DFT results

We ran r2SCAN+rVV10 on the etch step (*N)3Si(OH) + H2O(g) → (*N)2Si(OH)2 + *NH (H2O breaking the Si-N back bond) on amorphous Si3N4 with NH2 and NH surface densities of 4.3 and 4.3 nm⁻² (cleavage of the 1.77 Å bond of the Si initially coordinated by O at 1.65 Å and N at 1.74, 1.75 and 1.77 Å, cell area 1.16 nm²) (remark: one patch of a glass that a learned potential made; one site of one small amorphous model; the surface is metastable, as it has a lower form) and found that its ΔZPE‡ (relative to the adsorbed state) is -0.07 eV, its ΔE_ZPE of the transition state vs. separated reactants is 0.03 eV and its ΔZPE for reactant adsorption is 0.1 eV.

When the etch step *GaCl + *N + HF(g) + HF(g) → *GaCl-F + *N-H + HF(g), where F is shared with Ga and Ga (HF splitting its H-F bond over GaCl and N, with a second HF as the proton's relay) on GaN(0001) with 0.75 ML Cl (relative to top-layer Ga) (initial N site coordination: 4 Ga at 1.93/1.94/1.95/1.98 Å, A_cell = 1.05 nm²) is calculated with r2SCAN+rVV10 (remark: other bonds change too; the polar slab has an unscreened field; the saddle covers only a later part of the step), the zero-point energy correction to the activation barrier, relative to the adsorbed state is -0.04 eV and the ZPVE correction to the saddle-point energy relative to isolated reactants is 0.04 eV.

We ran r2SCAN+rVV10 on the etch step (*Ge)2(*GeH)Ge• + CH3F(g) → (*Ge)2(*GeH)GeF + CH3(g) (the dangling bond taking F from CH3F) on Ge(100)-(2×1), with one H on each dimer atom (1.28 nm² cell) and found that its ΔZPE‡ (relative to the adsorbed state) is -0.11 eV, its ΔE_ZPE of the transition state vs. separated reactants is -0.09 eV, its ΔZPE for reactant adsorption is 0.02 eV and its zero-point contribution to ΔE_rxn from separated reactants to separated products is -0.19 eV.

We ran r2SCAN+rVV10 on the reaction O-H* + O-Sn(OH)3* → (O)2Sn(OH)2* + H2O (condensation; following O-H* + SnCl4 → O-SnCl3* + HCl and then O-SnCl3* + H2O → O-SnCl2(OH)* + HCl and then O-SnCl2(OH)* + H2O → O-SnCl(OH)2* + HCl and then O-SnCl(OH)2* + H2O → O-Sn(OH)3* + HCl; the grafted Sn is bonded to one O and two OH of the surface) on hydroxylated α-Al2O3(0001) with 15.3 bridging OH per nm² (in-plane supercell area of 1.37 nm²) and found that its ZPE correction to E_a is -0.07 eV and its zero-point contribution to the reaction energy, products at infinite separation is -0.08 eV.

When the etch step (*O)ZrF3 + HF(g) → *OH + ZrF4(g) (HF breaking the last Zr-O back bond; once the site has reacted with 2 HF; Zr in place of the reacting Si atom; the site also has a dative bond to *OH) on low-cristobalite SiO2(101) carrying 4.9 single silanol (≡Si–OH) sites per nm² (simulation cell of 1.63 nm²) is calculated with r2SCAN+rVV10 (remark: the saddle may be that of another motion), the ΔZPE‡ (relative to the adsorbed state) is 0.01 eV and the ΔE_ZPE of the transition state vs. separated reactants is 0.09 eV.

We ran r2SCAN+rVV10 on the etch step (*Ge)2(*GeCl)SiCl + Cl(g) → (*Ge)(*GeCl)SiCl2 + *Ge• (Cl• breaking the Si-Ge back bond, from the Si side) on Si0.5Ge0.5(100)-(2×1), with one Cl on each dimer atom (at a site where one Si atom starts bonded to Cl at 2.04, Ge at 2.38, Ge at 2.39, Ge at 2.46 Å, 1.22 nm² cell) (remark: one random arrangement of the alloy; the saddle may be that of another motion) and found that its zero-point energy correction to the activation barrier, relative to the adsorbed state is 0.00 eV.

We ran r2SCAN+rVV10 on the ligand transfer F* + Al(CH3)3 → CH3* + AlF(CH3)2, which hands CH3 to a top Hf atom (originally bonded to 5 F and 3 O; already with 2 CH3 in place of as many F) on fluorinated (-111) facet of m-HfO2 carrying 18.3 F per square nanometre (surface area of 1.31 nm² per cell) (remark: the saddle covers only part of the step; the starting surface has a lower form; the surface is metastable, as it has a lower form) and found that its zero-point energy correction to the activation barrier, relative to the adsorbed state is 0.04 eV and its ZPVE correction to the saddle-point energy relative to isolated reactants is 0.08 eV.

When the reaction ZrCl4 → ZrCl3* + Cl* (dissociative adsorption) on bare wurtzite ZnO(10-10) (in-plane supercell area of 1.34 nm²) is calculated with r2SCAN+rVV10, the zero-point correction to the barrier height measured from the adsorbed reactants is -0.02 eV, the change in zero-point energy from the separated reactants to the transition state is 0.01 eV, the zero-point correction to the adsorption energy of the unreacted molecule is 0.03 eV and the ZPE correction to ΔE_r, separated reactants → product is 0.01 eV.

When the reaction AlMe3 → AlMe2* + Me* (dissociative adsorption) on clean cobalt (0001) surface (A = 0.84 nm² per surface cell) is calculated with r2SCAN+rVV10 (remark: other bonds change too), the ΔZPE of the activation barrier, relative to the path's initial state is 0.00 eV, the ΔE_ZPE of the TS with respect to the separated reactants is 0.00 eV and the change in the product's energy relative to the separated reactants on including ZPE is -0.01 eV.

We ran r2SCAN+rVV10 on the ligand transfer F* + HCl → Cl* + HF, which hands Cl to a top Sn atom (originally bonded to 5 O and 1 F) on fluorinated rutile SnO2(110), with 9.3 F per nm² (1.29 nm² cell) (remark: sensitive to the slab's thickness) and found that its zero-point energy correction to the activation barrier, relative to the adsorbed state is -0.03 eV, its ZPVE correction to the saddle-point energy relative to isolated reactants is 0.01 eV, its ΔZPE of adsorption before reaction is 0.04 eV and its zero-point vibrational energy correction to the overall reaction energy, separated reactants to separated products is 0.04 eV.

We ran r2SCAN+rVV10 on the etch step HF(g) → F (on 2 Ni) + H (on 2 Ni) (HF breaking its H-F bond) on bare Ni(100) (0.96 nm² cell) and found that its zero-point energy correction to the activation barrier, relative to the adsorbed state is -0.14 eV, its ZPVE correction to the saddle-point energy relative to isolated reactants is -0.13 eV, its ΔZPE of adsorption before reaction is 0.01 eV and its zero-point correction to ΔE_r, infinitely separated reactants to product is -0.04 eV.